Ni₂Pd (P3̄m1); PBEsol; net magnetization 0.56 Bohr magnetons per atom
CGeSi₂ (Pm); PBEsol; shortest center-to-vertex distance in the C coordination polyhedron 1.895 Å; longest C bond length in the first coordination shell 2.000 Å